formula & symmetry & case & method & remark & result \\
\hline
initially bare Mo(211), after adsorbing 16.5 S per nm² & - & removal of one surface atom as Mo(g), 0.97 nm² cell & rev-vdW-DF2//r2SCAN+rVV10 & not checked against measurements; a rebuilt layer, which a real surface needn't reach; an upper bound; r2SCAN+rVV10's magnetism here may be an artefact & minimum removal energy over the sites sampled, any ligands coming from the surface 6.47 eV \\
Ta substituting for Si at the Σ5 (310)[001] symmetric tilt grain boundary in fluorite CoSi2 & - & substituting for Si 0.2 Å from the boundary plane, one solute atom per 0.89 nm² & r²SCAN & not checked against measurements & segregation energy E_seg (zero: solute substituting in bulk CoSi2, negative: bound) -0.92 eV \\
Ta(CH3O)5(NH2)* decomposition to Ta(CH3O)4(NH2)* and CH3O* over the N-terminated (10-11) facet of epsilon-TaN & - & - & harmonic transition-state theory on rev-vdW-DF2 & this method missed its lab check on barriers; a bond is so stretched that an adsorbate may be little more than its pieces; an earlier saddle may be higher; no saddle was found on the path & base-10 logarithm of the per-site reverse rate constant in s⁻¹ at 300 °C and unit coverages -7.3 \\
MoC & P-6m2 & In on Mo's site & r²SCAN & not checked against measurements & heat of solution of indium (references: bulk In and bulk Mo) 5.16 eV \\
isolated Cu adatom on Zr(0001) at an A step (square microfacet) & - & - & transition-state theory on RPBE with PBEsol's prefactor & the same calculation in r2SCAN+rVV10 missed its lab check on barriers; the slab's magnetism may be an artefact & jump rate per path parallel to the step at its foot, 25 °C 2.8e+06 s⁻¹; jump rate per path parallel to the step at its foot, 100 °C 4.5e+07 s⁻¹; jump rate per path parallel to the step at its foot, 250 °C 1.1e+09 s⁻¹; jump rate per path parallel to the step at its foot, 400 °C 6.5e+09 s⁻¹ \\
HfSiO4 & I41/amd & Ti on Hf's site, charge +1, spin 1/2, about C1 symmetry, nucleus: Ti with 7 O at 1.93 to 2.23 Å, part of the defect, 2.82 Å from the atom with the most spin & r2SCAN on HSE06 geometries & transition-metal guests' couplings missed their lab check; in a test radical the isotropic part was over 25% off the all-electron value & ⁴⁷Ti isotropic hyperfine coupling constant 1.24 MHz; dipolar hyperfine constant T for ⁴⁷Ti (A∥ = a_iso + 2T) -0.12 MHz \\
SiH3(NiPr2) adsorbed on bare wurtzite ZnO(10-10) & - & coverage 0.75 per nm², intact & RPBE-D3//r2SCAN+rVV10 & not checked against measurements; at best metastable, as a reacted form is lower in r2SCAN+rVV10 & ΔE_ads (negative means binding) -1.47 eV \\
second transition state in the aqueous cleavage of the Si-Si bond of SiH2-Si on an edge of a ten-atom cage cut from silicon and capped with H, as on a (100) face (a cluster model of silicon) by water (helped by NH3) & - & 3 further explicit waters, etchant at 1 mol/L, direct path with no adduct; at this point: H transfer & B3LYP-D4/C-PCM & - & Si–Si distance to the leaving group 4.189 Å; abs(ν_imag) 1268 cm⁻¹ \\
amorphous indium gallium zinc oxide with an atomic ratio of In:Ga:Zn = 1:1:2 & - & O atom (neighbours Ga at 1.88 Å (which has 5 O), In at 2.04 Å (5 O), In at 2.18 Å (4 O); 3.87 Å from the defect) at an O vacancy with one H 3.1 Å away (charge -1; as H on metal; the missing O was bonded to 1 In, 1 Ga and 2 Zn; the metals nearest to the vacant site are In at 1.7 Å, In at 2.1 Å, Zn at 2.2 Å, Ga at 2.7 Å and Zn at 3.2 Å) & r2SCAN ΔSCF & not checked against measurements; a learned potential made the glass; metals trap two of the electrons, and in HSE06 such forms are almost never as stable as charge +1; includes a lasting rearrangement of the glass; without the cell's charged background, about 0.2 eV higher per unit of positive charge & ΔBE(O 1s) relative to the O mean in the defect-free film -0.46 eV \\
ZnSnO3 glass & - & reaction Sn-O + H2O → Sn-OH + H-O of one molecule with one Sn-O bond, at one 2.15 Å bond picked for a low transition state, with the attacked Sn bonded to 6 O, and the leaving O to 2 Sn and 1 Zn at angles of 102° and 103° to the bond, at the transition state & r2SCAN+rVV10 & a learned potential made the glass; other bonds change too; the attacked bond doesn't fully break & imag. freq. (rest of host fixed) 796 cm⁻¹; distance of the departing oxygen atom from the attacked tin atom 2.35 Å; separation between the Sn under attack and the incoming molecule's O 2.02 Å; distance between the attacking molecule's oxygen and the transferring hydrogen 1.25 Å; distance between the leaving-group oxygen and the transferring hydrogen 1.19 Å \\
gallium at the coincidence-lattice interface of aluminum (111) with the titanium-terminated (111) face of TiN & - & most stable site, solute coverage 1 atom per 0.90 nm², 13:12 coincidence cell, 16.1° rotation, TiN strained -1.7% and -1.7% & r²SCAN & an idealized interface, with no sites tried inside the TiN & shortest Ga–Al interatomic distance involving the solute 2.57 Å; shortest Ga–Ti interatomic distance involving the solute 2.72 Å; net atomic charge of the Ga solute (Bader) -1.07 e; magnetic moment of the Ga solute (Hirshfeld) 0.00 Bohr magnetons; Voronoi cell volume of the Ga solute 17.3 Å³ \\
the gas-phase protolysis MoO2Br2 + CH3C(O)OH → MoO2(CH3C(O)O)Br + HBr & - & - & CCSD(T)//ωB97X-D3(BJ) & the same calculation in ωB97M-V missed its lab check on activation energies; its basis overbinds saddles with such heavy atoms, so the barrier is probably too low & Δ‡H at 298 K (singlet PES, referenced to separated reactants) 28.1 kJ/mol \\
gaseous Ru(C6H6)(C4H6) & - & name: (benzene)(butadiene)ruthenium & G0W0@ωB97X-D3(BJ)//ωB97X-D3(BJ) & not checked against measurements & binding energy of occupied level 1 counted down from the HOMO, degenerate levels counted once 6.9 eV; binding energy of occupied level 2 counted down from the HOMO, degenerate levels counted once 7.3 eV; binding energy of occupied level 3 counted down from the HOMO, degenerate levels counted once 7.8 eV; binding energy of occupied level 4 counted down from the HOMO, degenerate levels counted once 8.1 eV; binding energy of occupied level 5 counted down from the HOMO, degenerate levels counted once 8.8 eV; binding energy of occupied level 6 counted down from the HOMO, degenerate levels counted once 10.6 eV \\
amorphous SiO2 surface model (OH coverage = 4.1 nm⁻²) & - & band of the O-C stretch of CH3 bonded to O (mixed with the Si-O stretch of O bonded to Hf and Si; the 3rd highest in wavenumber of 3 such; 2 modes per cell) at the reacting site before the step O-H* + O-Hf(OMe)3* → (O)2Hf(OMe)2* + MeOH (earlier: Hf(OMe)4 monomer binds at O-H and loses OMe as MeOH), 1.5 nm² supercell & r2SCAN+rVV10 & not checked against measurements; one small patch, and a learned potential made the glass & IR intensity per cell with the field normal to the surface 350 km/mol \\
HfZrO4 & Pc & Al on Zr's site next to Sc on Hf's site, polar orthorhombic phase, Hf and Zr in alternate (001) planes, charge -1, spin 1/2, about C1 symmetry, nucleus: Sc with 7 O at 2.04 to 2.41 Å, part of the defect, 2.41 Å from the atom with the most spin & DD-PBE0 on HSE06 geometries & not checked against measurements; this charge is never the stable one & nuclear quadrupole coupling constant of ⁴⁵Sc -28.0 MHz \\
α-Al2O3 & R-3c & As on O's site, net spin 0 μB at charge +3 and 1 μB at charge +2, in a metastable form at charge +2 & HISS & it has rearranged away from the named sites; one charge is never the lowest (negative U); such values missed their lab check & vertical PL energy, conduction band electron captured by the defect at q = +3 2.33 eV; E_abs for electron photoemission to the conduction band from q = +2 (vertical) 6.36 eV; vertical emission energy for recombination of a valence band hole with the defect in charge state +2 3.08 eV; Franck-Condon photoionization energy for hole release from charge +3 7.11 eV \\
amorphous indium gallium zinc oxide with an atomic ratio of In:Ga:Zn = 1:4:1 & - & Ga atom (bonded to 4 O; 3.96 Å from the defect) at an O vacancy (charge 0; the missing O was bonded to 2 Ga; nearest metals Ga at 1.7 Å, Ga at 1.7 Å, Zn at 2.7 Å, Ga at 2.9 Å and Zn at 3.1 Å) & LAK on r2SCAN geometries & such values missed their lab check; a learned potential made the glass & ⁷¹Ga QCC (C_Q) 8.6 MHz \\
wurtzite AlN & - & Sc_Al-V_N, charge 0, spin 1/2, about Cs symmetry, nucleus: Al with 4 N at 1.86 to 1.90 Å, 3.26 Å from the atom with the most spin, mean of 2 alike & DD-PBE0 on HSE06 geometries & the sign means little, as η is near 1 & quadrupole coupling constant C_Q(²⁷Al) 2.34 MHz \\
amorphous Ga-Zn mixed oxide with a molar Ga-to-Zn ratio of 1:5 & - & non-defective & HSE06 ΔSCF on r2SCAN geometries & such values missed their lab check; a learned potential made the glass & change in the average O 1s minus Ga 2p core-level binding-energy separation with respect to crystalline β-Ga2O3, mean over 7 quenched samples -0.21 eV; relative chemical shift of the mean O 1s binding energy with respect to Ga 2p, vs. crystalline β-Ga2O3, lowest of 7 quenched samples -0.35 eV; change in the average core-level binding-energy difference O 1s minus Ga 2p from crystalline β-Ga2O3, maximum among 7 quenched samples -0.06 eV; 1σ of Δ⟨E_B(O 1s) − E_B(Ga 2p)⟩ over 7 quenched samples 0.09 eV; Δ(mean ΔBE O 1s − Zn 2p) vs crystalline ZnO, mean of 7 quenched samples -0.29 eV; shift of the mean BE(O 1s) − BE(Zn 2p) versus crystalline ZnO, minimum over 7 quenched samples -0.41 eV \\
F-doped amorphous Ga-Zn-O (one F_O, Ga:Zn = 2:1) & - & - & HSE & a learned potential made the glass; not checked against measurements & width (standard deviation) of the distribution over sites of V_O filling energies (from half a molecule of F2, charge going from 0 to +1, E_F = E_CBM) 0.41 eV; width (standard deviation) of the distribution over sites of V_O filling energies (from half a molecule of F2, charge going from +2 to +1, E_F = E_CBM) 0.47 eV \\
2H-WSe2 & - & O_Se-V_W, 2H polytype, at the measured lattice, charge -1, Cs symmetry, atom: the defect's O, with 2 W as neighbours & r²SCAN & the ground state's spin is unsure & Einstein frequency along the stiffest axis (all other atoms fixed) 587 cm⁻¹; ν̃_E (intermediate-stiffness axis, all other atoms fixed) 456 cm⁻¹; Einstein wavenumber along the softest principal axis (all other atoms fixed) 300 cm⁻¹ \\
polar orthorhombic HfO2 & Pca21, #29 & N_O, O site in a shell of 4 Hf, mean radius 2.18 Å, charge states +5 and +4 with net moments of 0 μB and 1 μB respectively, the +4 state being metastable & r²SCAN & it has rearranged away from the named sites; one charge is never the lowest (negative U); an unsure charge correction; one vibration describes it poorly; a lower structure may be missing; from an extrapolated curve; such values missed their lab check & Huang–Rhys factor S for relaxation in charge state +5 from the geometry of charge state +4 22 \\
step in which adsorbed CHCHCHCHCCH2C and adsorbed O react to give adsorbed CHCCHCHCCH2C and adsorbed OH on Ir(100) & - & - & RPBE//rev-vdW-DF2 & not checked against measurements & ΔE_r (each adsorbed species calculated separately) -0.78 eV \\
In on P's site near the interface of pseudomorphic In0.5Ga0.5As on InP(001) & - & 8.1 Å into the InP from interface 1, at a site bonded to 4 In & HSE & one site in one model & total spin magnetic moment (q = +1) 3 Bohr magnetons; closest-neighbor bond length of the In atom, to another In, charge state +1 2.846 Å; IAO charge of the In atom, charge state +1 -0.04 e; Hirshfeld spin moment of the In atom carrying the most spin, charge state +1 0.85 Bohr magnetons \\
amorphous In-Ga-Zn oxide (In:Ga:Zn = 3:2:1) & - & Ga atom (bonded to 6 O at 1.91 to 2.16 Å), defect-free, quenched sample 5 & r2SCAN with semicore states & such values missed their lab check; a learned potential made the glass & ⁷¹Ga QCC (C_Q) 17.3 MHz \\
zinc blende AlP & - & B_P, uncharged, 2 unpaired e⁻ & r²SCAN & rough, as its electronic state depends on the k-points & d_NN(B–Al) 2.18 Å; radial force constant of the shortest B–Al pair 3.9 eV/Å²; interatomic distance r(B–Al) to the 2nd through 3rd closest Al atoms 2.21 Å; k_stretch(B–Al) for the 2nd–3rd closest Al atoms to B 3.4 eV/Å²; 4th shortest B–Al interatomic distance 2.23 Å; B–Al stretching force constant for the 4th nearest Al atom 3.1 eV/Å² \\
a shorted capacitor of polar (Pca21) HfO2 (001) between N-ended WN(0001) electrodes & - & 8 cation planes thick, NiAs-type WN strained to fit the film, abrupt single-domain model, polarization counted from cubic fluorite & LDA on r2SCAN+rVV10 geometries & the same calculation in r2SCAN+rVV10 missed its lab check; the electrode is strained by up to 6.7%; an electrode reconstructed; includes any change in the interface's bonding & Φ_n(P away from electrode) − Φ_n(P toward electrode) -2.93 eV \\
twofold-coordinated N with a dangling bond (bonded to two Si) near Si3N4/GaN interfaces on polar GaN faces & - & 3.3 Å into the amorphous Si3N4 from interface 1, the Ga face, (0001), of GaN against Si3N4, total charge 0, reaction: N• + H2 → N-H + H & HSE06 + transition-state theory with a kT/h prefactor & one path at one site in one model; not checked against measurements & log10 of the reverse-reaction rate per second with zero-point vibrational energy correction, 125 °C 3.8; log10 of the reverse-reaction rate per second with zero-point vibrational energy correction, 400 °C 7.7 \\
otherwise H-covered Si(001)-2×1 & - & band of the antisymmetric Si-H stretch of SiH3 bonded to Si (mixed with the antisymmetric Si-H stretch of SiH3 bonded to C; one mode per cell) at the reacting site after the step Si2H6(g) → SiH3* + SiH3* (at the two atoms of one dimer (bare Si and bare C)), 2.4 nm² cell & GGA-PBEsol & not checked against measurements; the product may have lower forms & IR intensity per cell with the field normal to the surface 0.0 km/mol \\
non-polar orthorhombic (Pbcn) ZrO2 with S on 3.12% of the anion sites & - & σ = 0, Zr32O62S2 supercell & HSE06 on r2SCAN+rVV10 geometries & not checked against measurements & energy referenced to the polar Pca21 structure 20.3 meV per formula unit \\
β-Si3N4(0001) with 6.0 NH2 and 6.0 NH per nm² & - & band of the torsion of CH3 bonded to C (mixed with the rock of CH3 bonded to C; skeletal bend at Ru bonded to six C and N; one mode per cell) at the reacting site after the step Ru(dmbd)(CO)3 → Ru(dmbd)(CO)2* + CO (dmbd = 2,3-dimethylbutadiene), 1.5 nm² cell & rev-vdW-DF2 & not checked against measurements; the product may have lower forms & IR intensity per cell with the field normal to the surface 0.1 km/mol \\
amorphous indium gallium zinc oxide with an atomic ratio of In:Ga:Zn = 1:2:1 & - & O atom (bonded to 2 Ga and 1 Zn; 3.76 Å from the defect) at interstitial H (charge -1; as a hydroxyl; nearest metals Ga at 2.4 Å, Zn at 2.6 Å, In at 3.0 Å, Ga at 3.1 Å and Ga at 3.5 Å) & HSE06 on r2SCAN geometries & such values missed their lab check; a learned potential made the glass; it may ionize in a larger cell; metals trap two of the electrons, and in HSE06 such forms are almost never as stable as charge +1 & ¹⁷O QCC (C_Q) 5.63 MHz \\